Simulation summary

With r²SCAN+rVV10//rev-vdW-DF2, we obtain for the reaction H2O* → OH* + H* on Ru(0001) precovered with 1.9 (EtCp) per nm² (1.59 nm² cell) (remark: the same calculation in rev-vdW-DF2 missed its lab check on clean surfaces' barriers; the clean surface's cell may differ in width) a difference in gas-referenced transition-state energy between the covered and clean surfaces (covered − clean) of -0.09 eV.
With r²SCAN+rVV10//rev-vdW-DF2, we obtain for HCOOH* dissociation to HCOO* + H* on F/Mo(110) with 10.7 F atoms/nm² (in-plane cell area 1.12 nm²) (remark: the same calculation in rev-vdW-DF2 missed its lab check on clean surfaces' barriers; the layer has a lower arrangement that the search missed; the barrier may be too high, as the path starts above the reactants' lowest state) a difference in gas-referenced transition-state energy between the covered and clean surfaces (covered − clean) of 0.57 eV.
Calculations on the reaction Rh(acac)(CO)2* + O* → Rh(CH3C(O)CHC(CH2)O)(CO)2* + OH* on Rh(111) precovered with 5.1 O per nm² (1.57 nm² cell, acac: acetylacetonate) with rev-vdW-DF2 (remark: this method missed its lab check on clean surfaces' barriers; the clean surface's cell may differ in width) yield a difference in gas-referenced transition-state energy between the covered and clean surfaces (covered − clean) of 1.34 eV.